Pb₆S₃SeTe₂ [C2/m, No. 12], uniaxial strain ∥ [100]: +1.6%, transverse dimensions constant by DFT (PBE) => mean distance to the nearest neighbour 3.068 Å, shortest distance from Te to its first shell of neighbours 3.236 Å, longest distance from Te to its first shell of neighbours 3.275 Å
Ti3MoSi8 [C222], -0.5% biaxial strain in the (001) plane by DFT (PBE) => calculated band gap 0.00 eV
RuCoAl₂ [P4/mmm, No. 123], at the lattice parameters of RuRhAl₂ by DFT-LDA => calculated band gap 0.00 eV
Li₂IrOsO₆ [R3, No. 146] by DFT (PBEsol) => density 8.425 g/cm³, mean distance to the nearest neighbour 1.912 Å, lattice constant a 5.046 Å, lattice constant c 13.20 Å, mean distance from the Os site to its 6 nearest neighbours 1.923 Å
CoPd [P6̄m2, No. 187] by DFT (PBEsol) => volume 12.8 Å³/atom
Sn₇C [P4̄3m, No. 215], -4.5% (001) biaxial strain, out-of-plane dimension fixed by PET-OMat-S (machine-learned potential) => energy relative to the unstrained cell 40.22 meV/atom, mean in-plane stress, positive in tension -5.197 GPa
TiMoS₃ [P2₁/m, No. 11] by MACE-MPA-0 (machine-learned potential) => formation energy -1.08 eV/atom
La₆AlSn [P4/mmm, No. 123] by PET-OMat-S (machine-learned potential) => volume 31.5 Å³/atom